Task: estimate the r2SCAN result for S trapped at a vacancy of Al in AlNi3 [Pm-3m] (S adjacent to 12 Ni) (remark: run without spin, though r2SCAN would give the crystal moments).
Answer: shortest S-Ni distance 2.24 Å and distance of S from the nearest ideal Al site (a vacated one) 0.42 Å